Compound, System, Theory, Remark, Result
one fluorine atom introduced into the amorphous Ir45Ta55 structure, "average over simulation cells, zero-point energy not included", r²SCAN, "not checked against measurements; a site's energy may be too low, if the glass itself settled; a most stable site has a host atom moved to another place, and a lower one may have been missed; the search's rougher settings may have chosen the wrong site or path; an unconverged hop may be higher; for H in metallic glasses such barriers are mostly above the measured ones; a learned potential made the glass", activation energy for diffusion 2.33 eV
elemental silicon, "Rh in an interstitial position, charge +1, spin 1, about Td symmetry, nucleus: Si with 4 Si at 2.33 to 2.35 Å, 4.82 Å from the atom with the most spin, mean of 4 alike", HSE06, the isotropic part lacks core polarization, ²⁹Si principal hyperfine coupling constant (smallest in magnitude) 3.25 MHz; intermediate-magnitude principal value of the ²⁹Si hyperfine tensor 3.25 MHz; largest-magnitude principal value of the ²⁹Si hyperfine tensor 3.94 MHz